Task: estimate the r2SCAN+U result for the sodium vanadium fluoride Na₂VF₄ (space group Pbam).
Answer: spin polarisation of a current along its best direction 0.0 %, largest altermagnetic splitting 0.00 eV, mean altermagnetic splitting 0.000 eV and lead of the best altermagnetic order over the best other -9.3 meV per magnetic atom

Task: estimate the DFT (r2SCAN) result for the bismuth titanium ruthenium oxide BiTiRuO₆ (space group P312).
Answer: spin polarisation of a current along its best direction 0.0 %, largest altermagnetic splitting 0.00 eV and mean altermagnetic splitting 0.000 eV

Q: What does DFT (r2SCAN) give for pyrochlore Tc₂Sm₂O₇?
A: The spin polarisation of a current along its best direction is 0.0 %, the largest altermagnetic splitting is 0.00 eV, the mean altermagnetic splitting is 0.000 eV and the lead of the best altermagnetic order over the best other is -6.8 meV per magnetic atom.

Task: estimate the DFT (r2SCAN) result for Mn₂OTe (space group P4/mmm).
Answer: spin polarisation of a current along its best direction 0.0 %, largest altermagnetic splitting 0.00 eV, mean altermagnetic splitting 0.000 eV and lead of the best altermagnetic order over the best other -55.9 meV per magnetic atom

Task: estimate the r2SCAN+U result for MoP₂O₇ (space group Pa3̄).
Answer: spin polarisation of a current along its best direction 0.0 %, largest altermagnetic splitting 0.00 eV, mean altermagnetic splitting 0.000 eV and lead of the best altermagnetic order over the best other -0.9 meV per magnetic atom

Task: estimate the DFT (r2SCAN) result for perovskite OsCaO₃.
Answer: spin polarisation of a current along its best direction 0.0 %, largest altermagnetic splitting 0.00 eV, mean altermagnetic splitting 0.000 eV and lead of the best altermagnetic order over the best other -2.0 meV per magnetic atom

Task: estimate the DFT (r2SCAN) result for LiMn2PdN (space group P4/mmm).
Answer: spin polarisation of a current along its best direction 0.0 %, largest altermagnetic splitting 0.00 eV, mean altermagnetic splitting 0.000 eV and lead of the best altermagnetic order over the best other -78.8 meV per magnetic atom

Task: estimate the r2SCAN+rVV10 result for the cesium vanadium sulfide Cs₂VS₃ (space group Cmcm).
Answer: spin polarisation of a current along its best direction 0.0 %, largest altermagnetic splitting 0.00 eV and mean altermagnetic splitting 0.000 eV

Q: What does r2SCAN+U+rVV10 give for the rubidium manganese chloride Rb₃Mn₂Cl₇ (space group I4/mmm)?
A: The spin polarisation of a current along its best direction is 0.0 %, the largest altermagnetic splitting is 0.00 eV and the mean altermagnetic splitting is 0.000 eV.

Task: estimate the r2SCAN+U+rVV10 result for the tungsten chloride WCl₄ (space group P2₁/c).
Answer: spin polarisation of a current along its best direction 0.0 %, largest altermagnetic splitting 0.00 eV, mean altermagnetic splitting 0.000 eV and lead of the best altermagnetic order over the best other -17.4 meV per magnetic atom

Task: estimate the r2SCAN+rVV10 result for ordered VSe₀.₅S₀.₅ (space group P6̄m2).
Answer: spin polarisation of a current along its best direction 0.0 %, largest altermagnetic splitting 0.00 eV, mean altermagnetic splitting 0.000 eV and lead of the best altermagnetic order over the best other -107.1 meV per magnetic atom

Q: What does DFT (r2SCAN) give for Li2MnF5 (space group C2/c)?
A: The spin polarisation of a current along its best direction is 0.0 %, the largest altermagnetic splitting is 0.00 eV, the mean altermagnetic splitting is 0.000 eV and the lead of the best altermagnetic order over the best other is -0.5 meV per magnetic atom.

Q: What does r2SCAN+U+rVV10 give for MnCr2I6 (space group Pnnm)?
A: The spin polarisation of a current along its best direction is 0.0 %, the largest altermagnetic splitting is 0.00 eV, the mean altermagnetic splitting is 0.000 eV and the lead of the best altermagnetic order over the best other is -15.1 meV per magnetic atom.

Task: estimate the r2SCAN+U result for the cerium molybdenum oxide CeMoO₃ (space group Pnma).
Answer: spin polarisation of a current along its best direction 0.0 %, largest altermagnetic splitting 0.00 eV, mean altermagnetic splitting 0.000 eV and lead of the best altermagnetic order over the best other 0.0 meV per magnetic atom

Q: What does DFT (r2SCAN) give for RuOF (space group Pmn21)?
A: The spin polarisation of a current along its best direction is 0.0 %, the largest altermagnetic splitting is 0.00 eV, the mean altermagnetic splitting is 0.000 eV and the lead of the best altermagnetic order over the best other is -4.3 meV per magnetic atom.

Task: estimate the r2SCAN+U result for MnFeF5 (space group C2/c).
Answer: spin polarisation of a current along its best direction 0.0 %, largest altermagnetic splitting 0.00 eV, mean altermagnetic splitting 0.000 eV and lead of the best altermagnetic order over the best other -1.4 meV per magnetic atom